bare Si(100), with buckled dimers (p(2×2)), surface Si atom (bonded to 3 Si, and to Mo of the adsorbate; 0.1 Å below the adsorbate-free surface's top heavy atom) beside reacted Mo(CO)6 (split into C5MoO5 (on Si) and CO (on Si)), coverage 0.85 per nm²; r2SCAN+rVV10 (remark: other products may be lower); shortest bond length Si-Si: 2.38 Å; longest bond length Si-Si: 2.44 Å; bond length Si-Mo (to the adsorbate): 2.64 Å